Simulation summary

When Rh on In's site in bixbyite In2O3 (Ia-3) (on the 8a site with 6 O neighbours at a mean 2.18 Å) is calculated with hybrid DFT (HSE06), the photoluminescence linewidth at 300 K for recombination of a valence-band hole with the defect in charge state 0 is 0.52 eV.

We ran DFT (r2SCAN) on Cu (Fm-3m) (under uniaxial tension along [111], all other stress components relaxed) (remark: past the first instability in r2SCAN) and found that its transverse strain perpendicular to the loading direction and to [1-10] at 22.5% tensile strain is -3.0 %, its transverse strain perpendicular to the loading direction and to [1-10] at 25% tensile strain is -3.2 % and its transverse strain perpendicular to the loading direction and to [1-10] at 27.5% tensile strain is -3.3 %.

When a-Ga$_{2}$O$_{3}$ with interstitial H (defect charge 0, Ga–H bond of 1.79 Å, H to nearest O 1.94 Å) is calculated with DFT (r2SCAN) (remark: a learned potential made the glass), the Bader charge on H is -0.13 e.

We ran HSE06+rVV10 on r2SCAN+rVV10 geometries on one Ag atom on free-standing graphene with a single C vacancy, at 2% biaxial tension (remark: not checked against measurements) and found that its out-of-plane migration barrier through the layer from the landing site is 2.39 eV.

When WF$_{6}$ adsorbed on an amorphous Al$_{2}$O$_{3}$ surface carrying 7.2 F per nm² (not dissociated, surface concentration 0.90E14 cm-2) is calculated with RPBE-D3//r2SCAN+rVV10 (remark: not checked against measurements; one small patch, and a learned potential made the glass; the surface is metastable, as it has a lower form; a bond of the surface opens), the E$_{ads}$ (negative for stable adsorption) is -1.31 eV.

When gaseous HF (name: hydrogen fluoride) is calculated with binary-encounter-Bethe (BEB) theory on Hartree-Fock orbitals with an ωB97M-V threshold (remark: not checked against measurements), the maximum total electron-impact ionization cross section is 1.69 Å² and the electron energy E$_{max}$ at peak ionization cross section is 116 eV.

When the gas-phase reaction SnMe2Cl2 → SnMe2Cl + Cl is calculated with a collision-limit estimate on ωB97M-V//PBE0-D3(BJ) (remark: not checked against measurements), the upper limit of log10 k∞ (k∞ in s⁻¹) at 200 °C is -26.5, the upper limit of log10 k∞ (k∞ in s⁻¹) at 300 °C is -18.9 and the upper limit of log10 k∞ (k∞ in s⁻¹) at 400 °C is -13.5.

When a Hg-on-Zr substitution (Hg$_\text{Zr}$) in monoclinic ZrO$_{2}$ (overall spin moment 0 μB when the defect charge is 0, 1 μB when it is -1, metastable arrangement when it is 0) is calculated with DFT (r2SCAN) (remark: a lower electronic state was found; one charge is never the lowest (negative U); the host also self-traps holes; such barriers missed their lab check, and real ones can be far lower), the classical hole-capture energy barrier from the crossing of the configuration-coordinate curves, initial charge -1 is 0.03 eV and the nonradiative hole capture barrier in the Marcus approximation, charge state -1 before capture is 0.05 eV.

We ran PBE0-D3(BJ) on gaseous CrO2Me2 and found that its μ is 3.08 D, its ε$_{HOMO}$ is -8.99 eV, its calculated H-L gap is 5.55 eV, its ZPE is 205.1 kJ mol⁻¹, its standard molar entropy S°_m(298 K) is 345 J/(mol K) and its strongest IR band position (harmonic) is 1142 cm⁻¹.

When dissociative electron attachment to gas-phase BH$_{2}$Br yielding H⁻ and BHBr is calculated with ωB97M-V//ωB97X-D3(BJ) (remark: not checked against measurements), the thermodynamic threshold energy at 0 K is 3.72 eV.

We ran transition-state theory on r2SCAN+rVV10 on the reaction MoO2Cl2 → MoOCl2* + O* at a full inhibitor layer of butylphosphonic acid (bound by BuPO3H2 → PC4H10O3* + ½ H2; 5.4 per nm²) on clean W(110) surface (lateral cell area 1.48 nm², under 10 Pa of gas) (remark: not checked against measurements; a higher saddle may lie on the way; from a constrained structure, not a true saddle; other bonds change too; the adsorbed precursor is ionized, so this holds only at about one per cell; the inhibitors move aside, over an unknown barrier; the product can fall back, so it assumes a further step that takes 1 s; the top may be a constrained point on the way into the layer; with estimated vibrations) and found that its log₁₀ of the net reaction rate per surface site (s⁻¹) at 250 °C, side reactions ignored is -8.4, its log₁₀ of the net reaction rate per surface site (s⁻¹) at 400 °C, side reactions ignored is -6.7 and its log₁₀ of the net reaction rate per surface site (s⁻¹) at 550 °C, side reactions ignored is -6.1.

We ran ωB97M-V//ωB97X-D3(BJ) on the gas-phase dissociative electron attachment e⁻ + As2H4 → AsH2⁻ + AsH2 (parent molecule: diarsane) (remark: not checked against measurements) and found that its thermodynamic threshold energy at 0 K is 0.78 eV.

We ran r2SCAN+rVV10 on a vacuum-separated HfO$_{2}$ (-111) slab containing 2 cation layers and constructed from the monoclinic structure (space group P21/c) (H$_{2}$O coverage of 4 per 44 Å² on each side) (remark: not checked against measurements) and found that its separation of cation layers 1 and 2 (layer 1 outermost, mean of the two faces) is 3.125 Å.

When a C atom (in C2H5N; bonded to 2 H and N, and to 3 Mo of the surface) of the adsorbed product of the step NMe2* → MeN=CH2* + H* (earlier: NMe2 is adsorbed alone) on clean Mo(110) surface (adsorption density 0.89 nm⁻²) is calculated with r2SCAN+rVV10 (remark: the product may have lower forms), the shortest C-H bond distance is 1.10 Å, the longest C–H bond is 1.15 Å, the C–N bond length is 1.45 Å, the shortest adsorbate–surface C–Mo distance is 2.30 Å, the longest adsorbate–surface C–Mo bond is 2.50 Å and the height h above the top non-H atom of the adsorbate-free slab is 1.8 Å.

We ran r2SCAN + Boltzmann transport with a constant mean free path on NiLaC$_{2}$ (Amm2) (structure optimized with r2SCAN, axes chosen so that c > b > a) (remark: this method missed its lab check; so anisotropic that a polycrystal's value can lie far from the mean) and found that its Hall carrier density at 295 K from the absolute value of the average Hall coefficient is 11.6 ×10²² cm⁻³ and its μ$_{H}$(295 K) per nm of mean free path is 0.323 cm² V⁻¹ s⁻¹.

We ran r2SCAN-D4//ωB97X-D3(BJ) on the gas-phase ligand-exchange reaction TaBr$_{5}$ + Al(C$_{2}$H$_{5}$)$_{3}$ → Ta(C$_{2}$H$_{5}$)Br$_{4}$ + Al(C$_{2}$H$_{5}$)$_{2}$Br (remark: not checked against measurements) and found that its reaction enthalpy ΔH$_{r}$ (298 K) is -53.4 kJ mol⁻¹.